Task: estimate the r²SCAN+rVV10 result for CdBeTe2 in Pna21.
Answer: electron mass in the lightest direction 0.19 mₑ, electron mass in the heaviest direction 1.34 mₑ, electrons' distance to the next band at their edge 0.02 eV, electrons' least distance to the next band, among the states near their edge 0.00 eV, distance from the electrons' edge to the other spin's 0.00 eV and hole mass in the lightest direction 0.50 mₑ

Task: estimate the r²SCAN+U result for orthorhombic Hf1 O6 V4 in Pnma.
Answer: electron mass in the lightest direction 2.57 mₑ, electron mass in the heaviest direction 8.99 mₑ, electrons' distance to the next band at their edge 0.04 eV, electrons' least distance to the next band, among the states near their edge 0.00 eV, distance from the electrons' edge to the other spin's 0.00 eV and hole mass in the lightest direction 3.74 mₑ

Task: estimate the r²SCAN result for monoclinic Al3 Cs3 Rb1 S8 Tl1 in C2.
Answer: electron mass in the lightest direction 0.76 mₑ, electron mass in the heaviest direction 2.75 mₑ, electrons' distance to the next band at their edge 1.88 eV, electrons' least distance to the next band, among the states near their edge 1.86 eV, distance from the electrons' edge to the other spin's 0.00 eV and hole mass in the lightest direction 2.48 mₑ

Task: estimate the r²SCAN result for cubic Mg3N2.
Answer: electron mass in the lightest direction 0.22 mₑ, electron mass in the heaviest direction 0.22 mₑ, electrons' distance to the next band at their edge 1.08 eV, electrons' least distance to the next band, among the states near their edge 1.03 eV, distance from the electrons' edge to the other spin's 0.00 eV and hole mass in the lightest direction 4.39 mₑ

Q: What does r²SCAN give for trigonal Cs3 K1 O6 Te2 in P321?
A: The electron mass in the lightest direction is 1.42 mₑ, the electron mass in the heaviest direction is 5.30 mₑ, the electrons' distance to the next band at their edge is 1.06 eV, the electrons' least distance to the next band, among the states near their edge is 0.55 eV, the distance from the electrons' edge to the other spin's is 0.00 eV and the hole mass in the lightest direction is 1.76 mₑ.

Task: estimate the r²SCAN+rVV10 result for rhombohedral Ge3 Rh2 Te3 in R-3.
Answer: electron mass in the lightest direction 0.95 mₑ, electron mass in the heaviest direction 1.16 mₑ, electrons' distance to the next band at their edge 0.24 eV, electrons' least distance to the next band, among the states near their edge 0.00 eV, distance from the electrons' edge to the other spin's 0.00 eV and hole mass in the lightest direction 0.19 mₑ

Q: What does r²SCAN+rVV10 give for orthorhombic Ba1 In2 Te4 in Cccm?
A: The electron mass in the lightest direction is 0.32 mₑ, the electron mass in the heaviest direction is 1.34 mₑ, the electrons' distance to the next band at their edge is 0.83 eV, the electrons' least distance to the next band, among the states near their edge is 0.30 eV, the distance from the electrons' edge to the other spin's is 0.00 eV and the hole mass in the lightest direction is 0.22 mₑ.

Q: What does r²SCAN give for monoclinic Ga1 Mg8 Se12 Zn3 in Cm?
A: The electron mass in the lightest direction is 0.25 mₑ, the electron mass in the heaviest direction is 0.96 mₑ, the electrons' distance to the next band at their edge is 0.58 eV, the electrons' least distance to the next band, among the states near their edge is 0.57 eV, the distance from the electrons' edge to the other spin's is 0.00 eV and the hole mass in the lightest direction is 0.44 mₑ.

Task: estimate the r²SCAN result for hexagonal Ge3 O9 Sb2 in P6_3/m.
Answer: electron mass in the lightest direction 0.69 mₑ, electron mass in the heaviest direction 1.76 mₑ, electrons' distance to the next band at their edge 0.93 eV, electrons' least distance to the next band, among the states near their edge 0.49 eV, distance from the electrons' edge to the other spin's 0.00 eV and hole mass in the lightest direction 1.21 mₑ

Q: What does r²SCAN give for trigonal Cu18 Ga7 Hf1 In9 Mn1 O36 in P3m1?
A: The electron mass in the lightest direction is 0.51 mₑ, the electron mass in the heaviest direction is 0.56 mₑ, the electrons' distance to the next band at their edge is 1.15 eV, the electrons' least distance to the next band, among the states near their edge is 0.92 eV, the distance from the electrons' edge to the other spin's is 0.01 eV and the hole mass in the lightest direction is 13.59 mₑ.

Q: What does r²SCAN give for SrMg2As2 in P-3m1?
A: The electron mass in the lightest direction is 0.28 mₑ, the electron mass in the heaviest direction is 1.88 mₑ, the electrons' distance to the next band at their edge is 2.21 eV, the electrons' least distance to the next band, among the states near their edge is 1.34 eV, the distance from the electrons' edge to the other spin's is 0.00 eV and the hole mass in the lightest direction is 0.61 mₑ.

Q: What does r²SCAN give for Ag3Zn8AuSc4O16 in P-3m1?
A: The electron mass in the lightest direction is 0.39 mₑ, the electron mass in the heaviest direction is 0.66 mₑ, the electrons' distance to the next band at their edge is 1.24 eV, the electrons' least distance to the next band, among the states near their edge is 1.05 eV, the distance from the electrons' edge to the other spin's is 0.00 eV and the hole mass in the lightest direction is 1.43 mₑ.